Computed values

vdW-DF3-opt2 predicts that SnGeS4 [P2/m] has a crystal density of 4.16 g cm⁻³ and an E_hull (compound itself excluded from the hull) of 62 meV per atom.
r²SCAN+rVV10 predicts that tetragonal BeZnSn2As4 [I-42m] has a crystal density of 5.41 g cm⁻³, an E_hull (compound itself excluded from the hull) of 3 meV per atom and a cohesive energy Ec of 3.34 eV atom⁻¹.
r²SCAN+rVV10 predicts that fluorite-type mercury(II) fluoride has a crystal density of 9.42 g cm⁻³ and a cohesive energy Ec of 2.49 eV atom⁻¹. When it is measured, the cohesive energy is 2.25 eV per atom (heats of formation).
r2SCAN predicts that rhombohedral KSn4Se8 [R-3m] has a crystal density of 4.38 g cm⁻³, an E_hull (compound itself excluded from the hull) of 12 meV per atom, a cohesive energy Ec of 3.19 eV atom⁻¹ and a DOS at the Fermi level of 0.24 per eV per atom.
r²SCAN+U predicts that Fe2B2O5 [P-1] has a crystal density of 3.88 g cm⁻³ and an E_hull (compound itself excluded from the hull) of 8 meV per atom.
r²SCAN+rVV10 gives orthorhombic PdZnIn [Cmcm] a crystal density of 9.32 g cm⁻³, an E_hull (compound itself excluded from the hull) of 27 meV per atom, a cohesive energy Ec of 3.36 eV atom⁻¹ and a DOS at the Fermi level of 0.27 per eV per atom.
r²SCAN+rVV10 gives orthorhombic Na2GeP2 [Ibam] a crystal density of 2.64 g cm⁻³, an E_hull (compound itself excluded from the hull) of 42 meV per atom and a cohesive energy Ec of 3.06 eV atom⁻¹.
r²SCAN+U gives monoclinic MoSi2O6 [C2/c] a crystal density of 3.73 g cm⁻³ and an E_hull (compound itself excluded from the hull) of 85 meV per atom.